Au$_{2}$Cs$_{2}$P$_{2}$S$_{6}$ (C2/m); HSE; calculated band-gap energy 2.72 eV
Y$_{3}$La$_{5}$As$_{8}$ (R$\bar{3}$m); HSE; calculated band-gap energy 0.00 eV
K3TiOF5 (Cm); r²SCAN; calculated band-gap energy 4.73 eV
CdPbLi$_{2}$F$_{8}$ (Cmmm); HSE; calculated band-gap energy 3.96 eV
TbMoO4F (P21/c); HSE (remark: 4f levels left out); calculated band-gap energy 5.28 eV
SnIn$_{2}$BaBr$_{6}$ (R3); HSE; calculated band-gap energy 2.98 eV
CaPd3Ge2 (C2/m); HSE; calculated band-gap energy 0.00 eV
K3ReTeO8 (R3m); r²SCAN; calculated band-gap energy 3.65 eV
C$_{12}$H$_{18}$O$_{5}$ (P$\bar{1}$); HSE; calculated band-gap energy 4.43 eV
Sr2NbMoO6 (Fm-3m); HSE; calculated band-gap energy 0.94 eV
PdSe (P4$_{2}$/m); HSE; calculated band-gap energy 0.28 eV; vs lab value: band gap 0.2 eV (B34, polycrystal, thermal gap, n-type)
AuPSe (Pca21); HSE; calculated band-gap energy 0.71 eV